ScMo2O6 [P21], (10-1)-oriented surface | r2SCAN+U | energy of adsorption of H2O at a metal or metalloid ion site: -1.37 eV | energy of adsorption of CO at a metal or metalloid ion site: -0.66 eV | cation-site adsorption energy of CO relative to that of H2O: 0.71 eV